Simulation summary

Ta3B2 (P4/mbm) by r2SCAN, for the best-conducting or the mean polarisation (remark: above a zero of ε1 at 1.49 eV that is too damped to count) => lowest plasmon energy ħω_p (highest-conductivity or averaged polarization) 23.12 eV
Ti4Mn3Rh (Pmmm) by r2SCAN, for the best-conducting or the mean polarisation (remark: above a zero of ε1 at 0.88 eV that is too damped to count) => lowest plasmon energy ħω_p (highest-conductivity or averaged polarization) 10.09 eV
LaGaBiSb (C2221) by r2SCAN, for the best-conducting or the mean polarisation (remark: above a zero of ε1 at 1.87 eV that is too damped to count) => lowest plasmon energy ħω_p (highest-conductivity or averaged polarization) 13.86 eV
FeCo4Ga (C2/m) by r2SCAN, for the best-conducting or the mean polarisation (remark: above a zero of ε1 at 5.81 eV that is too damped to count) => lowest plasmon energy ħω_p (highest-conductivity or averaged polarization) 16.07 eV
Fe3CoAl4 (P4/mmm) by r2SCAN, for the best-conducting or the mean polarisation (remark: above a zero of ε1 at 0.53 eV that is too damped to count) => lowest plasmon energy ħω_p (highest-conductivity or averaged polarization) 19.06 eV
Y6In2O (Fm-3m) by r2SCAN+rVV10, for the best-conducting or the mean polarisation (remark: above a zero of ε1 at 0.36 eV that is too damped to count) => lowest plasmon energy ħω_p (highest-conductivity or averaged polarization) 13.15 eV
Ba2PtGa (R3m) by r2SCAN, for the best-conducting or the mean polarisation (remark: above a zero of ε1 at 0.77 eV that is too damped to count) => lowest plasmon energy ħω_p (highest-conductivity or averaged polarization) 3.67 eV
Nd2Cu2Hg (P4/mbm) by r2SCAN, for the best-conducting or the mean polarisation (remark: above a zero of ε1 at 2.44 eV that is too damped to count) => lowest plasmon energy ħω_p (highest-conductivity or averaged polarization) 12.30 eV
Ti2V2C3 (C2/m) by r2SCAN, for the best-conducting or the mean polarisation (remark: above a zero of ε1 at 0.85 eV that is too damped to count) => lowest plasmon energy ħω_p (highest-conductivity or averaged polarization) 12.52 eV
ErCoC (P4_2/mmc), wavelength: 633, thickness: 10 by PBEsol, for the best-conducting or the mean polarisation (remark: above a zero of ε1 at 1.71 eV that is too damped to count) => lowest plasmon energy ħω_p (highest-conductivity or averaged polarization) 16.88 eV
Ca3Zn3Ga2 (Cmcm) by r2SCAN, for the best-conducting or the mean polarisation (remark: above a zero of ε1 at 1.48 eV that is too damped to count) => lowest plasmon energy ħω_p (highest-conductivity or averaged polarization) 12.40 eV
Zr4CuAl (P-6m2) by r2SCAN, for the best-conducting or the mean polarisation (remark: above a zero of ε1 at 0.43 eV that is too damped to count) => lowest plasmon energy ħω_p (highest-conductivity or averaged polarization) 14.99 eV
CaYSi2 (Pmmn) by r2SCAN, for the best-conducting or the mean polarisation (remark: above a zero of ε1 at 1.45 eV that is too damped to count) => lowest plasmon energy ħω_p (highest-conductivity or averaged polarization) 14.07 eV
Mo (molybdenum) by r2SCAN, for the best-conducting or the mean polarisation (remark: above a zero of ε1 at 1.49 eV that is too damped to count) => lowest plasmon energy ħω_p (highest-conductivity or averaged polarization) 11.18 eV
LiCa3In (Cmcm) by r2SCAN, for the best-conducting or the mean polarisation (remark: above a zero of ε1 at 0.38 eV that is too damped to count) => lowest plasmon energy ħω_p (highest-conductivity or averaged polarization) 9.58 eV
Ta2NiAs (P2_1/m) by r2SCAN, for the best-conducting or the mean polarisation (remark: above a zero of ε1 at 0.85 eV that is too damped to count) => lowest plasmon energy ħω_p (highest-conductivity or averaged polarization) 21.30 eV
La6FeSn2 (P-62m), wavelength: 633, thickness: 10 by r2SCAN, for the best-conducting or the mean polarisation (remark: above a zero of ε1 at 0.44 eV that is too damped to count) => lowest plasmon energy ħω_p (highest-conductivity or averaged polarization) 11.99 eV
Zr3Fe4Si4 (Immm) by r2SCAN, for the best-conducting or the mean polarisation (remark: above a zero of ε1 at 0.33 eV that is too damped to count) => lowest plasmon energy ħω_p (highest-conductivity or averaged polarization) 18.75 eV
HoNi2Ge2 (I4/mmm) by r2SCAN+rVV10, for the best-conducting or the mean polarisation (remark: above a zero of ε1 at 2.02 eV that is too damped to count) => lowest plasmon energy ħω_p (highest-conductivity or averaged polarization) 16.48 eV
Li2YSi2 (I4/mmm) by r2SCAN+rVV10, for the best-conducting or the mean polarisation (remark: above a zero of ε1 at 1.06 eV that is too damped to count) => lowest plasmon energy ħω_p (highest-conductivity or averaged polarization) 14.81 eV
Ti2AlGe3 (Amm2) by r2SCAN+rVV10, for the best-conducting or the mean polarisation (remark: above a zero of ε1 at 0.81 eV that is too damped to count) => lowest plasmon energy ħω_p (highest-conductivity or averaged polarization) 18.21 eV
Sc3TiPd4 (P4/mmm) by r2SCAN, for the best-conducting or the mean polarisation (remark: above a zero of ε1 at 2.30 eV that is too damped to count) => lowest plasmon energy ħω_p (highest-conductivity or averaged polarization) 10.80 eV
K5(CN2)3 (Im-3m) by r2SCAN, for the best-conducting or the mean polarisation => lowest plasmon energy ħω_p (highest-conductivity or averaged polarization) 0.77 eV
La3Ni4 (Cmcm) by r2SCAN+rVV10, for the best-conducting or the mean polarisation (remark: above a zero of ε1 at 0.41 eV that is too damped to count) => lowest plasmon energy ħω_p (highest-conductivity or averaged polarization) 12.35 eV